Computed values

According to HSE06 on r2SCAN+rVV10 geometries, tetragonal (P42/nmc) ZrO2 with Gd on 6.25% of the cation sites and compensating vacancies on 1.56% of the O sites (clamped to the polar phase's (111) plane at -3% biaxial strain, in its own lowest orientation, one quasi-random Zr30Gd2O63 cell) (remark: the same calculation in r2SCAN+rVV10 missed its lab check; the tetragonal cell is distorted, and is tetragonal only on average) has an energy relative to the antipolar Pbca film of -48.9 meV per formula unit. According to r2SCAN+rVV10, Al-doped tetragonal (P42/nmc) HfO2 with Al on 6.25% of cation sites and compensating vacancies on 1.56% of O sites (clamped to the polar phase's (111) plane at -3% biaxial strain, in its own lowest orientation, one quasi-random Hf30Al2O63 cell) (remark: this method missed its lab check; the tetragonal cell is distorted, and is tetragonal only on average) has an energy relative to the antipolar Pbca film of -30.5 meV per formula unit. At the r2SCAN+rVV10 level, Al-doped tetragonal (P42/nmc) Hf0.5Zr0.5O2 with Al on 6.25% of cation sites and compensating vacancies on 1.56% of O sites (clamped to the polar phase's (111) plane at -3% biaxial strain, in its own lowest orientation, one quasi-random Hf15Zr15Al2O63 cell) (remark: this method missed its lab check; the tetragonal cell is distorted, and is tetragonal only on average) shows an energy relative to the antipolar Pbca film of -46.2 meV per formula unit. At the DFT (r2SCAN) level, Al-doped tetragonal (P42/nmc) ZrO2 with Al on 6.25% of cation sites and compensating vacancies on 1.56% of O sites (clamped to the polar phase's (111) plane at -2% biaxial strain, in its own lowest orientation, one quasi-random Zr30Al2O63 cell) (remark: the same calculation in r2SCAN+rVV10 missed its lab check; the tetragonal cell has distorted in this method) shows an energy relative to the antipolar Pbca film of -25.5 meV per formula unit.